Calculated properties

crystal & space group & method & crystallographic density Dx [g/cm³] & average nearest-neighbor distance [angstrom] & unit cell dimension a [angstrom] & cell length c [angstrom] & ⟨dNN⟩ (Ru site, 8-fold coordination) [angstrom] \\
\hline
FeRu4In5 & P4/mmm & GGA-PBEsol & 10.69 & 2.743 & 3.199 & 15.70 & 2.759 \\